Simulation summary

The (110) surface of B2 VRu (Pm-3m) (12.6 Å film) was studied in r2SCAN, where its work function equals 4.64 eV.
Within PBEsol, the (1 0 0) facet of LaAgO (P4/nmm, #129) (film thickness 12.0 Å) (remark: doubtful) is found to have a work function of 2.32 eV.
The (1 0 1) facet of CrAl (P4/nmm, #129) (film thickness 10.6 Å) was studied in r2SCAN, where its work function equals 3.84 eV.
Within SOGGA, the (1 0 0) facet of YPtAu2 (I4/mmm, #139) (film thickness 8.1 Å) is found to have a work function of 4.34 eV.
Within r2SCAN, the (0 1 0) facet of Sc6ZnSe5 (C2/m, #12) (film thickness 5.7 Å) is found to have a work function of 3.06 eV.
Within MGGAC, the (101) surface of Nb5Cr4Fe (P4/mmm) (12.0 Å film) is found to have a work function of 3.95 eV.
The (10-11) surface of Rh2ZnSn4 (R-3m) (7.4 Å film) was studied in r2SCAN+D3(BJ)-ATM, where its work function equals 4.44 eV.
Within TM, a (100) slab of PdAu (approximately 9 Å in thickness, {0001}-oriented with respect to the parent hexagonal axes) is found to have a work function of 5.28 eV.
A (11-20) slab of SrCu3 (t ≈ 10 Å, outermost Cu atoms replaced with Ag) was studied in vdW-DF2, where its work function equals 3.84 eV.
A (110) film of YMnAu4 (about 8 Å thick) was studied in HSE06, where its work function equals 4.00 eV.
The (0 0 1) facet of SrCuGe (P2_13, #198) (film thickness 12.9 Å) was studied in PBEsol, where its work function equals 3.27 eV.
The (0 0 1) facet of Ti2NbGe6 (C222, #21) (film thickness 20.2 Å) was studied in HSE06, where its work function equals 4.15 eV.
Within optB88-vdW, the (0 0 1) facet of TaVB3 (Cmcm, #63) (film thickness 9.1 Å) is found to have a work function of 4.90 eV.
Within r2SCAN, the (010) surface of Co6Ni3Cu (Amm2) (12.3 Å film) is found to have a work function of 4.50 eV.
The (001) surface of LaIrGe (P213) (6.5 Å film) was studied in MS-PBEl, where its work function equals 3.32 eV.
Within HSE06, the (1 0 0) facet of Rh7In3 (C2/m, #12) (film thickness 13.7 Å) is found to have a work function of 4.58 eV.
Within PBEsol, the (10-10) facet of RuIr (P-3m1, #164) (film thickness 7.0 Å) is found to have a work function of 5.26 eV.
The (1 0 0) facet of NiBi (Cmcm, #63) (film thickness 7.4 Å) was studied in MS-PBEl, where its work function equals 4.09 eV.
Within LDA, the (1 1 0) facet of MnFeAl2 (Fm-3m, #225) (film thickness 8.2 Å) is found to have a work function of 4.75 eV.
Within HSE06, the (11-20) facet of PtPd2Au (C2/m, #12) (film thickness 5.6 Å) is found to have a work function of 5.35 eV.
Within HSEsol, the (0 1 0) facet of Ca6AgGa5 (Cmmm, #65) (film thickness 15.3 Å) is found to have a work function of 3.23 eV.
The (001) surface of Hf5TaRu6 (Immm) (6.8 Å film) was studied in r2SCAN+SOC, where its work function equals 4.41 eV.
The (1 0 0) facet of TaRuCo2 (I4/mmm, #139) (film thickness 3.7 Å) was studied in PBEsol, where its work function equals 4.39 eV.
The (1 0 0) facet of Ti2Co3Al (Cmmm, #65) (film thickness 6.2 Å) was studied in r2SCAN (remark: doubtful), where its work function equals 4.51 eV.